{"compound": "anti-CdCl2-type Y₂C", "method": "hybrid DFT (HSE06)", "DOS near EF (about ±0.2 eV) [states/eV per atom]": 0.590, "mean magnitude of the group velocity on the Fermi surface [10⁵ m/s]": 2.274}